1. rhombohedral Ca2IrSi (calcium iridium silicide) (space group R3m, rhombohedral): r2SCAN+rVV10 bulk modulus 40 GPa